formula	symmetry	case	method	remark	result	observed
rhombohedral copper scandium oxide	-	-	r2SCAN	-	formation energy -2.6 eV atom⁻¹	-
CdS (cadmium sulfide)	Cmc21	-	PBEsol	-	bulk modulus B0 61 GPa	CdS (hexagonal, P63mc): bulk modulus 59 GPa (polycrystal, 293 K)
HNb2	C2/m	-	HSEsol	-	average DOS within approximately ±0.2 eV of the Fermi level 0.420 states/eV per atom; average vF 6.423 10⁵ m/s	-
Mo3N4Ti	P-6m2	-	PBEsol	-	frequency of the lowest Γ-point optical mode (negative values denote imaginary frequencies) 131.7 1/cm; basal-plane resistivity due to electron-phonon scattering at 300 K 26.52 μΩ·cm; c-axis resistivity due to electron-phonon scattering at 300 K 123.3 μΩ·cm; electron-phonon coupling strength λ 0.696; electron mean free path λ (300 K) 2.869 nm	-
MgSeTe3Zn3	Amm2	-	LDA	-	hole conductivity effective mass (directional harmonic mean) 0.215 m0	-
BeO2Rb2	I4/mmm	-	MACE-MPA-0 (machine-learned potential)	without LO-TO splitting	highest optical phonon frequency at Γ 1400 1/cm	-
GeSiZr4	I422	-1.5% (100) biaxial strain	PBEsol	-	average DOS within approximately ±0.2 eV of the Fermi level 0.487 states/eV per atom; E_strained − E_unstrained 7.380 meV atom⁻¹; half-trace of the in-plane stress tensor (compression negative) -4.262 GPa	-
AuPdSn	I4mm	using the AgAuSn cell parameters	PBEsol	-	average DOS within approximately ±0.2 eV of the Fermi level 0.385 states/eV per atom; direction-averaged ωp 6.925 eV; basal-plane Drude plasma energy ħω_p 7.081 eV; c-axis Drude plasma frequency 6.603 eV; ρ0λ averaged over transport directions 9.811 10⁻¹⁶ Ω m²; in-plane ρ0 × λ (⊥ c) 9.277 10⁻¹⁶ Ω m²	-
Hg6S2Se5Zn	R3m	-	MS-PBEl	doubtful: it includes the strain energy of another functional's geometry	formation energy -0.2 eV atom⁻¹	-
Al7Mo	P2/m	-	TPSS	-	average DOS within approximately ±0.2 eV of the Fermi level 0.505 states/eV per atom	-
As3Ga2In2P	R3m	-	PET-OMAD-S (machine-learned potential)	-	average volume per atom 25 Å3/atom	-
B2CTa2W	Amm2	-	SCAN	doubtful: it includes the strain energy of another functional's geometry	formation energy 0.1 eV atom⁻¹	-